[r2SCAN+rVV10] bare SrO-terminated tetragonal SrTiO₃(001) after adsorption of 0.8 HCl per nm², 1.21 nm² cell: initial-state mean Bader charge of the surface oxygen atoms that go on to bond 1 added H = -1.39 e, mean atoms-in-molecules (AIM) Bader charge after the modification for surface O having 1 added H in its coordination shell = -1.40 e, mean length of the intact back bonds to Sr, Ti before the modification (surface O bonded to 1 H of the added atoms) = 2.547 Å, mean length of the intact back bonds to Sr, Ti after the modification (surface O bonded to 1 H of the added atoms) = 2.621 Å
[r2SCAN+rVV10] Si–Co–Si-terminated CoSi₂(111) dosed from the pristine state to 12.8 adsorbed S per nm², 1.10 nm² cell (remark: a rebuilt layer, which a real surface needn't reach): initial-state mean Bader charge of the surface cobalt atoms that go on to bond 2 added S = -1.02 e, mean atoms-in-molecules (AIM) Bader charge after the modification for surface Co having 2 added S in its coordination shell = -0.52 e, starting mean length of the surviving Co–Si back bonds at surface Co to which 2 added S will be bonded = 2.293 Å, ⟨d(Co–Si)⟩ of the intact back bonds after modification for surface Co bonded to 2 of the added S atoms = 2.317 Å